First-principles data

| crystal | space group | case | theory | remark | E_surf [J/m^2] | expt. |
|---|---|---|---|---|---|---|
| zinc-blende indium antimonide | - | (110) slab, slab thickness = 13.7 Å | MACE-MPA-0+D3(BJ) (machine-learned potential) | - | 0.58 | - |
| NaHFCl | R3m, no. 160 | (11-20) slab, slab thickness = 10.2 Å | r2SCAN | - | 0.14 | - |
| KCdSb | P4/nmm | (100) surface, 9.6 Å film | MACE-MPA-0 (machine-learned potential) | - | 0.37 | - |
| silicon diselenide | I-42d, no. 122 | (110) slab, slab thickness = 10.0 Å | PET-OMat-S (machine-learned potential) | - | 0.44 | - |
| ScGaAlN3 | Imm2, no. 44 | (010) slab, slab thickness = 4.3 Å | PBEsol | - | 1.06 | - |
| Cd3ZnSe4 | P3m1, no. 156 | (11-20) slab, slab thickness = 8.4 Å | PET-MAD-S 1.6 (machine-learned potential) | - | 0.30 | - |
| PtCu4 | R-3m, no. 166 | (10-11) slab, slab thickness = 4.5 Å | PET-OMat-S (machine-learned potential) | - | 1.67 | - |
| platinum digermanide | Pnnm, no. 58 | (001) slab, slab thickness = 4.4 Å | PBEsol | - | 1.19 | - |
| NiAs-type chromium antimonide | - | (11-20) slab, slab thickness = 3.9 Å | MACE-MPA-0 (machine-learned potential) | - | 0.78 | - |
| TiTa2NbO8 | Imm2, no. 44 | (010) slab, slab thickness = 6.9 Å | r2SCAN | doubtful: it includes the strain energy of another functional's geometry | 0.92 | - |
| beta-silicon nitride | P63/m, no. 176 | (0001) slab, slab thickness = 5.9 Å | vdW-DF | doubtful: it includes the strain energy of another functional's geometry | 2.75 | Si3N4 (phase not stated): mean surface energy = 1.8 J/m² (clean powder surface) |
| SnGeTe2 | Cm, no. 8 | (010) slab, slab thickness = 12.9 Å | r2SCAN | - | 0.25 | - |
| pilsenite (Bi4Te3) | - | (11-20) slab, slab thickness = 8.9 Å | PBE+D3 | doubtful: it includes the strain energy of another functional's geometry | 0.60 | - |
| copper aluminum ditelluride | R-3m, no. 166 | (11-20) slab, slab thickness = 7.9 Å | r2SCAN | doubtful: it includes the strain energy of another functional's geometry | 0.06 | - |
| Ca2AgGa | Amm2, no. 38 | (010) slab, slab thickness = 8.2 Å | PBE | doubtful: it includes the strain energy of another functional's geometry | 0.82 | - |
| Ag2In3 | P-3m1 | (10-10) surface, 4.1 Å film | PBE | - | 0.62 | - |
| D019 Mg3Sn | - | (0001) slab, slab thickness = 15.6 Å | PBEsol | - | 0.56 | - |
| HfTa3 | Cmmm | (010) surface, 4.7 Å film | PET-MAD-S 1.6 (machine-learned potential) | - | 2.27 | - |
| PbSi7 | R3m, no. 160 | (11-20) slab, slab thickness = 9.9 Å | LDA | doubtful: it includes the strain energy of another functional's geometry | 1.20 | - |
| Hg2MgS2Se | I-4m2, no. 119 | (100) slab, slab thickness = 8.4 Å | PET-MAD-S 1.6 (machine-learned potential) | - | 0.34 | - |
| B1 rubidium hydride | - | (110) slab, slab thickness = 6.3 Å | PET-OMAD-S (machine-learned potential) | - | 0.27 | - |
| zinc-blende cadmium sulfide | F-43m, no. 216 | (110) slab, slab thickness = 4.2 Å | rSCAN | doubtful: it includes the strain energy of another functional's geometry | 0.38 | - |
| CaLaCd2 | Fm-3m, no. 225 | (110) slab, slab thickness = 5.4 Å | PET-OMAD-S (machine-learned potential) | - | 0.64 | - |
| FePtNi2 | P-6m2, no. 187 | (11-20) slab, slab thickness = 7.9 Å | SevenNet-l3i5 (machine-learned potential) | - | 1.96 | - |
| HfTa2C3 | P-3m1 | (10-10) surface, 8.3 Å film | PBE | - | 3.63 | - |
| BAl2As2Sb | Imm2, no. 44 | (100) slab, slab thickness = 3.9 Å | PBE+D3(BJ) | doubtful: it includes the strain energy of another functional's geometry | 0.82 | - |
| KH | Fm-3m | (110) surface, 7.9 Å film | LAK | doubtful: it includes the strain energy of another functional's geometry | 0.38 | - |
| rutile-type vanadium(II) fluoride | - | (001) slab, slab thickness = 8.1 Å | PBEsol | - | 1.09 | - |
| rock-salt TiN | Fm-3m | (110) surface, 7.5 Å film | PBEsol | - | 3.21 | - |
| TiPtSi2 | Pmn21, no. 31 | (100) slab, slab thickness = 8.0 Å | PBEsol | - | 1.30 | - |
| LaNiSnH2 | P63/mmc, no. 194 | (11-20) slab, slab thickness = 6.7 Å | PBE | - | 1.12 | - |
| SrIn2SbP | P63mc, no. 186 | (11-20) slab, slab thickness = 8.8 Å | MACE-MPA-0 (machine-learned potential) | - | 0.49 | - |